* Y$_3$Sc$_2$InN$_6$ [C2/m, no. 12]: PET-OMat-S (machine-learned potential) G$_{VRH}$ 108.0 GPa, Hill-averaged Young's modulus 266.1 GPa, Poisson's ratio (Hill) 0.232, longitudinal sound velocity v$_l$ (polycrystalline) 7.359 km s⁻¹, speed of sound (shear waves, polycrystal) 4.349 km s⁻¹, Debye temperature from elastic constants 603.1 K